FeCo4Pt(10-10) [P6/mmm], thickness t = 10.4 Å by HSE06 → magnetic moment per atom 1.91 μB/atom